{"formula": "β-Al0.75Ga1.25O3/β-Ga2O3 heterojunction, coherently strained to (010)-oriented β-Al1.25In0.5Ga0.25O3", "xc": "a dielectric-dependent hybrid+SOC", "conduction band step from β-Al0.75Ga1.25O3 to β-Ga2O3 [eV]": -0.736, "calculated energy gap of β-Al0.75Ga1.25O3 [eV]": 5.71, "calculated energy gap of β-Ga2O3 [eV]": 5.00}
{"formula": "Si0.0625Ge0.9375/Si0.09375Ge0.90625 heterojunction, coherently strained to (001)-oriented Si", "xc": "HSE06+SOC", "conduction band step from Si0.0625Ge0.9375 to Si0.09375Ge0.90625 [eV]": -0.0178, "valence band step from Si0.09375Ge0.90625 to Si0.0625Ge0.9375 [eV]": 0.0321, "calculated energy gap of Si0.0625Ge0.9375 [eV]": 0.498, "calculated energy gap of Si0.09375Ge0.90625 [eV]": 0.513}
{"formula": "Ge/AlAs0.75Sb0.25 heterojunction, coherently strained to (110)-oriented GaAs", "xc": "HSE06+SOC", "remark": "this method failed a lab check: barrier for electrons", "conduction band step from Ge to AlAs0.75Sb0.25 [eV]": -0.193}
{"formula": "In0.5625Al0.1875Ga0.25As0.9375P0.0625/In0.625Al0.375As heterojunction, coherently strained to (001)-oriented InP", "xc": "HSE06+SOC", "conduction band step from In0.5625Al0.1875Ga0.25As0.9375P0.0625 to In0.625Al0.375As [eV]": 0.181, "valence band step from In0.625Al0.375As to In0.5625Al0.1875Ga0.25As0.9375P0.0625 [eV]": 0.0353, "calculated energy gap of In0.5625Al0.1875Ga0.25As0.9375P0.0625 [eV]": 0.932, "calculated energy gap of In0.625Al0.375As [eV]": 1.15}
{"formula": "Si0.90625Ge0.09375/Si0.96875Ge0.03125 on Si(110)", "xc": "HSE06+SOC", "conduction band step from Si0.90625Ge0.09375 to Si0.96875Ge0.03125 [eV]": -0.0153, "valence band step from Si0.96875Ge0.03125 to Si0.90625Ge0.09375 [eV]": 0.0711, "calculated energy gap of Si0.90625Ge0.09375 [eV]": 1.04, "calculated energy gap of Si0.96875Ge0.03125 [eV]": 1.09}
{"formula": "Ca0.5Pb0.5Zr0.75Hf0.25O3/PbZr0.75Ti0.25O3 heterojunction, coherently strained to (001)-oriented CaZrO3", "xc": "a dielectric-dependent hybrid+SOC", "remark": "this method failed a lab check: barrier for electrons", "conduction band step from Ca0.5Pb0.5Zr0.75Hf0.25O3 to PbZr0.75Ti0.25O3 [eV]": -1.66}
{"formula": "In0.25Al0.75Sb/Al0.0625Ga0.9375Sb on Al0.0625Ga0.9375Sb(001)", "xc": "HSE06+SOC", "conduction band step from In0.25Al0.75Sb to Al0.0625Ga0.9375Sb [eV]": -0.420, "valence band step from Al0.0625Ga0.9375Sb to In0.25Al0.75Sb [eV]": -0.212, "calculated energy gap of In0.25Al0.75Sb [eV]": 1.27, "calculated energy gap of Al0.0625Ga0.9375Sb [eV]": 0.637}
{"formula": "Zn0.4375Cd0.5625Se/Hg0.5Cd0.3125Mg0.1875Se heterojunction, coherently strained to (001)-oriented Zn0.375Cd0.625Se", "xc": "HSE06+SOC", "conduction band step from Zn0.4375Cd0.5625Se to Hg0.5Cd0.3125Mg0.1875Se [eV]": -0.655, "valence band step from Hg0.5Cd0.3125Mg0.1875Se to Zn0.4375Cd0.5625Se [eV]": -0.199, "calculated energy gap of Zn0.4375Cd0.5625Se [eV]": 1.67, "calculated energy gap of Hg0.5Cd0.3125Mg0.1875Se [eV]": 0.813}
{"formula": "In0.375Al0.1875Ga0.4375As/GaAs0.5Sb0.5 heterojunction, coherently strained to (001)-oriented InP", "xc": "HSE06+SOC", "conduction band step from In0.375Al0.1875Ga0.4375As to GaAs0.5Sb0.5 [eV]": 0.239, "valence band step from GaAs0.5Sb0.5 to In0.375Al0.1875Ga0.4375As [eV]": -0.424, "calculated energy gap of In0.375Al0.1875Ga0.4375As [eV]": 0.926, "calculated energy gap of GaAs0.5Sb0.5 [eV]": 0.741}
{"formula": "Si/Ge heterojunction, coherently strained to (110)-oriented Si0.5Ge0.5", "xc": "HSE06+SOC", "conduction band step from Si to Ge [eV]": 0.392, "valence band step from Ge to Si [eV]": -0.819, "calculated energy gap of Si [eV]": 0.975, "calculated energy gap of Ge [eV]": 0.548, "measured": "the interface of Si with Ge: conduction band offset = 0.15 eV (in size, electron affinity difference from n-n heterojunction barriers, current density), valence band offset = 0.228 eV (in size, 298 K, n-Ge on p-Si heterojunction, capacitance-voltage)"}
{"formula": "Al0.4375Ga0.5625As0.0625Sb0.9375/GaSb heterojunction, coherently strained to (001)-oriented GaSb", "xc": "HSE06+SOC", "conduction band step from Al0.4375Ga0.5625As0.0625Sb0.9375 to GaSb [eV]": -0.295, "valence band step from GaSb to Al0.4375Ga0.5625As0.0625Sb0.9375 [eV]": -0.225, "calculated energy gap of Al0.4375Ga0.5625As0.0625Sb0.9375 [eV]": 1.11, "calculated energy gap of GaSb [eV]": 0.589}
{"formula": "NaNbO3/LaAlO3 on LaAlO3(001)", "xc": "a dielectric-dependent hybrid+SOC", "remark": "this method failed a lab check: barrier for electrons", "conduction band step from NaNbO3 to LaAlO3 [eV]": 2.24}
{"formula": "CdTe/CdSe0.1875Te0.8125 heterojunction, coherently strained to (110)-oriented CdTe", "xc": "HSE06+SOC", "conduction band step from CdTe to CdSe0.1875Te0.8125 [eV]": -0.236, "valence band step from CdSe0.1875Te0.8125 to CdTe [eV]": 0.0613, "calculated energy gap of CdTe [eV]": 1.27, "calculated energy gap of CdSe0.1875Te0.8125 [eV]": 1.09}
{"formula": "In0.0625Ga0.9375As/Al0.0625Ga0.9375As0.5625Sb0.4375 heterojunction, coherently strained to (001)-oriented GaAs", "xc": "HSE06+SOC", "conduction band step from In0.0625Ga0.9375As to Al0.0625Ga0.9375As0.5625Sb0.4375 [eV]": 0.266, "valence band step from Al0.0625Ga0.9375As0.5625Sb0.4375 to In0.0625Ga0.9375As [eV]": -0.531, "calculated energy gap of In0.0625Ga0.9375As [eV]": 1.19, "calculated energy gap of Al0.0625Ga0.9375As0.5625Sb0.4375 [eV]": 0.927}
{"formula": "β-AlGaO3/β-Al0.5Ga1.5O3 on β-Al0.5Ga1.5O3(010)", "xc": "a dielectric-dependent hybrid+SOC", "conduction band step from β-AlGaO3 to β-Al0.5Ga1.5O3 [eV]": -0.616, "calculated energy gap of β-AlGaO3 [eV]": 6.26, "calculated energy gap of β-Al0.5Ga1.5O3 [eV]": 5.58}
{"formula": "Si/Si0.75Ge0.21875Sn0.03125 heterojunction, coherently strained to (001)-oriented Si0.5Ge0.5", "xc": "HSE06+SOC", "conduction band step from Si to Si0.75Ge0.21875Sn0.03125 [eV]": 0.243, "valence band step from Si0.75Ge0.21875Sn0.03125 to Si [eV]": -0.150, "calculated energy gap of Si [eV]": 0.793, "calculated energy gap of Si0.75Ge0.21875Sn0.03125 [eV]": 0.885}
{"formula": "GaAs/In0.125Ga0.875As0.3125P0.6875 heterojunction, coherently strained to (001)-oriented GaAs", "xc": "HSE06+SOC", "conduction band step from GaAs to In0.125Ga0.875As0.3125P0.6875 [eV]": 0.245, "valence band step from In0.125Ga0.875As0.3125P0.6875 to GaAs [eV]": 0.218, "calculated energy gap of GaAs [eV]": 1.30, "calculated energy gap of In0.125Ga0.875As0.3125P0.6875 [eV]": 1.77}
{"formula": "Si0.46875Ge0.53125/Si0.96875Sn0.03125 on Si(001)", "xc": "HSE06+SOC", "conduction band step from Si0.46875Ge0.53125 to Si0.96875Sn0.03125 [eV]": -0.199, "valence band step from Si0.96875Sn0.03125 to Si0.46875Ge0.53125 [eV]": 0.412, "calculated energy gap of Si0.46875Ge0.53125 [eV]": 0.758, "calculated energy gap of Si0.96875Sn0.03125 [eV]": 0.971}
{"formula": "In0.75Ga0.25As0.75Sb0.25/Al0.75Ga0.25Sb heterojunction, coherently strained to (001)-oriented InAs", "xc": "HSE06+SOC", "conduction band step from In0.75Ga0.25As0.75Sb0.25 to Al0.75Ga0.25Sb [eV]": 1.26, "valence band step from Al0.75Ga0.25Sb to In0.75Ga0.25As0.75Sb0.25 [eV]": -0.0809, "calculated energy gap of In0.75Ga0.25As0.75Sb0.25 [eV]": 0.137, "calculated energy gap of Al0.75Ga0.25Sb [eV]": 1.31}
{"formula": "GaAs/In0.3125Al0.1875Ga0.5As heterojunction, coherently strained to (001)-oriented GaAs", "xc": "HSE06+SOC", "conduction band step from GaAs to In0.3125Al0.1875Ga0.5As [eV]": -0.0552, "valence band step from In0.3125Al0.1875Ga0.5As to GaAs [eV]": -0.0127, "calculated energy gap of GaAs [eV]": 1.30, "calculated energy gap of In0.3125Al0.1875Ga0.5As [eV]": 1.24}
{"formula": "Cd0.75Mg0.25Se/In0.125Al0.75Ga0.125As0.0625P0.0625Sb0.875 heterojunction, coherently strained to (110)-oriented GaSb", "xc": "HSE06+SOC", "remark": "this method failed a lab check: barrier for electrons", "conduction band step from Cd0.75Mg0.25Se to In0.125Al0.75Ga0.125As0.0625P0.0625Sb0.875 [eV]": 1.02}
{"formula": "In0.625Ga0.375As/In0.625Al0.375As heterojunction, coherently strained to (001)-oriented In0.625Ga0.375As", "xc": "HSE06+SOC", "conduction band step from In0.625Ga0.375As to In0.625Al0.375As [eV]": 0.431, "valence band step from In0.625Al0.375As to In0.625Ga0.375As [eV]": 0.184, "calculated energy gap of In0.625Ga0.375As [eV]": 0.520, "calculated energy gap of In0.625Al0.375As [eV]": 1.14}
{"formula": "AlAs0.8125Sb0.1875/Al0.6875Ga0.3125As0.6875Sb0.3125 heterojunction, coherently strained to (110)-oriented AlAs0.8125Sb0.1875", "xc": "HSE06+SOC", "conduction band step from AlAs0.8125Sb0.1875 to Al0.6875Ga0.3125As0.6875Sb0.3125 [eV]": 0.171, "valence band step from Al0.6875Ga0.3125As0.6875Sb0.3125 to AlAs0.8125Sb0.1875 [eV]": -0.320, "calculated energy gap of AlAs0.8125Sb0.1875 [eV]": 1.65, "calculated energy gap of Al0.6875Ga0.3125As0.6875Sb0.3125 [eV]": 1.50}
{"formula": "Ge/Si heterojunction, coherently strained to (110)-oriented Si0.63Ge0.37", "xc": "HSE06+SOC", "conduction band step from Ge to Si [eV]": -0.368, "valence band step from Si to Ge [eV]": 0.891, "calculated energy gap of Ge [eV]": 0.491, "calculated energy gap of Si [eV]": 1.01, "measured": "the interface of Si with Ge: conduction band offset = 0.05 eV (in size, (001) face, Ge deposited by CVD on (001) Si, probably not pseudomorphic, reverse-bias capacitance), valence band offset = 0.4 eV (Ge's edge is the higher, (111) face, approximate, Ge deposited on Si(111) 7x7, photoemission)"}
{"formula": "AlN/Al0.875Ga0.125N heterojunction, coherently strained to (0001)-oriented Al0.9375Ga0.0625N", "xc": "HSE06+SOC", "conduction band step from AlN to Al0.875Ga0.125N [eV]": -0.259, "calculated energy gap of AlN [eV]": 5.60, "calculated energy gap of Al0.875Ga0.125N [eV]": 5.29}
{"formula": "InAs0.125Sb0.875/InSb heterojunction, coherently strained to (110)-oriented InAs0.125Sb0.875", "xc": "HSE06+SOC", "remark": "a layer has next to no gap", "conduction band step from InAs0.125Sb0.875 to InSb [eV]": 0.219, "valence band step from InSb to InAs0.125Sb0.875 [eV]": -0.0898, "calculated energy gap of InAs0.125Sb0.875 [eV]": -0.0193, "calculated energy gap of InSb [eV]": 0.110}
{"formula": "Al0.375Ga0.625Sb/AlSb heterojunction, coherently strained to (001)-oriented AlSb", "xc": "HSE06+SOC", "conduction band step from Al0.375Ga0.625Sb to AlSb [eV]": 0.251, "valence band step from AlSb to Al0.375Ga0.625Sb [eV]": 0.321, "calculated energy gap of Al0.375Ga0.625Sb [eV]": 0.971, "calculated energy gap of AlSb [eV]": 1.54}
{"formula": "Hg0.3125Mg0.6875Te/Cd0.4375Mg0.5625Te on CdTe(001)", "xc": "HSE06+SOC", "conduction band step from Hg0.3125Mg0.6875Te to Cd0.4375Mg0.5625Te [eV]": 0.439, "valence band step from Cd0.4375Mg0.5625Te to Hg0.3125Mg0.6875Te [eV]": 0.132, "calculated energy gap of Hg0.3125Mg0.6875Te [eV]": 1.57, "calculated energy gap of Cd0.4375Mg0.5625Te [eV]": 2.14}
{"formula": "ZnSe0.6875Te0.3125/In0.5Ga0.5P heterojunction, coherently strained to (110)-oriented In0.625Ga0.375P", "xc": "HSE06+SOC", "remark": "this method failed a lab check: barrier for electrons", "conduction band step from ZnSe0.6875Te0.3125 to In0.5Ga0.5P [eV]": -0.118}
{"formula": "MgS0.5625Se0.4375/Cd0.5Mg0.5Se heterojunction, coherently strained to (110)-oriented InP", "xc": "HSE06+SOC", "conduction band step from MgS0.5625Se0.4375 to Cd0.5Mg0.5Se [eV]": -0.650, "valence band step from Cd0.5Mg0.5Se to MgS0.5625Se0.4375 [eV]": -0.685, "calculated energy gap of MgS0.5625Se0.4375 [eV]": 3.67, "calculated energy gap of Cd0.5Mg0.5Se [eV]": 2.33}
{"formula": "In0.625Ga0.375As/In0.125Al0.375Ga0.5As0.625Sb0.375 heterojunction, coherently strained to (001)-oriented In0.375Al0.625As", "xc": "HSE06+SOC", "conduction band step from In0.625Ga0.375As to In0.125Al0.375Ga0.5As0.625Sb0.375 [eV]": 0.772, "valence band step from In0.125Al0.375Ga0.5As0.625Sb0.375 to In0.625Ga0.375As [eV]": -0.124, "calculated energy gap of In0.625Ga0.375As [eV]": 0.557, "calculated energy gap of In0.125Al0.375Ga0.5As0.625Sb0.375 [eV]": 1.20}
{"formula": "Si0.3125Ge0.6875/Ge0.90625Sn0.09375 heterojunction, coherently strained to (001)-oriented Ge0.96875Sn0.03125", "xc": "HSE06+SOC", "conduction band step from Si0.3125Ge0.6875 to Ge0.90625Sn0.09375 [eV]": 0.0816, "valence band step from Ge0.90625Sn0.09375 to Si0.3125Ge0.6875 [eV]": -0.325, "calculated energy gap of Si0.3125Ge0.6875 [eV]": 0.674, "calculated energy gap of Ge0.90625Sn0.09375 [eV]": 0.431}